| crystal | system | method | remark | result |
|---|---|---|---|---|
| α-cristobalite SiO₂(101) with 4.9 × 10¹⁴ NH₂ cm⁻² | etch step (*O)2SiF2 + HF(g) + NH3(g) → (*O)SiF3 + *OH + NH3(g) (HF breaking the Si-O back bond, with NH3 as the proton's relay; once the site has reacted with 1 HF), 1.63 nm² cell | HSE06-D3(BJ)//r2SCAN+rVV10 | the saddle covers only part of the step; the surface is metastable, as it has a lower form | calculated band gap of the thin slab at the transition state, including surface states 6.02 eV |
| hydroxylated α-Al₂O₃(0001) surface bearing 15.3 bridging OH per nm² | reaction O-H* + (O)2Zr(NEtMe)2* → (O)3Zr(NEtMe)* + HNEtMe (later ligand exchange; following O-H* + Zr(NEtMe)4 → O-Zr(NEtMe)3* + HNEtMe and then O-H* + O-Zr(NEtMe)3* → (O)2Zr(NEtMe)2* + HNEtMe; the grafted Zr is bonded to two O and one OH of the surface), 1.37 nm² cell | HSE06-D3(BJ)//r2SCAN+rVV10 | - | calculated thin-slab Eg including surface states prior to reaction 4.10 eV; highest occupied orbital energy E_HOMO of the unreacted slab (vacuum level at zero) -4.96 eV; slab LUMO energy relative to vacuum before the reaction step -0.86 eV; calculated thin-slab band gap including surface states at the transition state 4.42 eV; calculated HOMO–LUMO gap of the thin slab after reaction (including surface states, any gaseous by-product removed) 4.44 eV; position of the slab's highest filled level on the vacuum scale following the reaction and release of any volatile product -5.30 eV |
| a-Si₃N₄ with 4.3 NH₂/nm² and 4.3 NH/nm² | etch step (*N)3Si(OH) + H2O(g) → (*N)2Si(OH)2 + *NH (H2O breaking the Si-N back bond, with a neighbouring group of the surface as the proton's relay), at the Si that starts bonded to O at 1.65, N at 1.73, N at 1.78 and N at 1.79 Å, whose 1.73 Å bond breaks, 1.16 nm² cell | r2SCAN+rVV10 | its edge-sharing tetrahedra may be unusually reactive; one patch of a glass that a learned potential made; one site of one small amorphous model; the surface is metastable, as it has a lower form | calculated thin-slab energy gap with the products still on the surface, taking surface states into account 3.82 eV |
| Si(100)-2×1 with the dangling bond of every dimer atom saturated by one Br | etch step (*Si)2(*SiBr)SiBr + F2(g) → (*Si)2SiBrF + *SiBrF (F2 breaking the Si-Si dimer bond), 1.18 nm² cell | HSE06-D3(BJ)//r2SCAN+rVV10 | its k-points omit Γ, so the gap may be too wide | calculated Eg of the thin slab before reaction, surface states included 1.93 eV; slab valence band maximum (VBM) including surface states, relative to vacuum, before reaction -6.26 eV; lowest unoccupied level of the slab relative to the vacuum level before reaction -4.33 eV; calculated electronic gap of the thin product slab (surface states included, no gas-phase products present) 2.04 eV; highest occupied eigenvalue of the reacted slab, referenced to the vacuum level, with no gas-phase products present -6.27 eV; E_LUMO of the reacted slab (E_vac = 0, any gas product removed) -4.23 eV |
| clean a-InGaZnO₄ slab | reaction ZrCl4 → ZrCl3* + Cl* (dissociative adsorption), 1.16 nm² cell | HSE06-D3(BJ)//r2SCAN+rVV10 | one patch of a glass that a learned potential made | calculated thin-slab Eg including surface states prior to reaction 2.99 eV; highest occupied orbital energy E_HOMO of the unreacted slab (vacuum level at zero) -8.02 eV; slab LUMO energy relative to vacuum before the reaction step -5.03 eV; calculated thin-slab band gap including surface states at the transition state 2.90 eV; calculated E_LUMO − E_HOMO of the thin slab with the products on the surface (surface states counted) 2.68 eV |
| clean monoclinic HfO₂(-111) | reaction ZnEt2 → ZnEt* + Et* (dissociative adsorption), 1.31 nm² cell | HSE06-D3(BJ)//r2SCAN+rVV10 | - | calculated thin-slab Eg including surface states prior to reaction 5.61 eV; highest occupied orbital energy E_HOMO of the unreacted slab (vacuum level at zero) -7.55 eV; slab LUMO energy relative to vacuum before the reaction step -1.94 eV; calculated thin-slab band gap including surface states at the transition state 4.24 eV; calculated E_LUMO − E_HOMO of the thin slab with the products on the surface (surface states counted) 4.12 eV |
| Ge(100)-2×1 with the dangling bond of every dimer atom saturated by one Br | etch step (*Ge)2GeBr2 → the surface without it + GeBr2(g) (GeBr2 leaving; once the site has reacted with 1 Br2), 1.28 nm² cell | HSE06-D3(BJ)//r2SCAN+rVV10 | includes the strain of a crowded layer; its k-points omit Γ, so the gap may be too wide; one ligand starts as a bridge to another atom | calculated Eg of the thin slab before reaction, surface states included 1.41 eV; slab valence band maximum (VBM) including surface states, relative to vacuum, before reaction -6.20 eV; lowest unoccupied level of the slab relative to the vacuum level before reaction -4.79 eV |
| Si₂N₂O (amorphous, surface groups per nm²: 1.7 NH₂, 3.4 OH, 3.4 NH) | etch step (*NH)(*O)Si(OH)2 + H2O(g) → (*NH)Si(OH)3 + *OH (H2O breaking the Si-O back bond; once the site has reacted with 1 H2O), at the Si that starts bonded to O at 1.62, O at 1.63, O at 1.66 and N at 1.71 Å, whose 1.66 Å bond breaks, 1.18 nm² cell | r2SCAN+rVV10 | one patch of a glass that a learned potential made; one site of one small amorphous model; the surface is metastable, as it has a lower form | calculated Eg of the thin slab before reaction, surface states included 4.40 eV |
| hydroxylated bixbyite In₂O₃(111) with 3.4 bridging OH nm⁻² | reaction O-H* + ZrCl4 → O-ZrCl3* + HCl (first ligand exchange), 1.78 nm² cell | r2SCAN+rVV10 | - | calculated thin-slab Eg including surface states prior to reaction 1.73 eV; calculated HOMO–LUMO gap of the thin slab after reaction (including surface states, any gaseous by-product removed) 1.70 eV |